DFT results

ordered ZnS0.5Se0.5 (#156) was studied in HSEsol, where its calculated energy band gap equals 2.3 eV.